First-principles data

| formula | space group | functional | remark | ΔH_mix relative to ZnCd3Te4 (P-43m) and ZnCd3Se4 (P-43m) [meV atom⁻¹] |
|---|---|---|---|---|
| orthorhombic Cd3 Se2 Te2 Zn1 | Cmm2, #35 | HSE06 | doubtful: it includes the strain energy of another functional's geometry | 16.75 |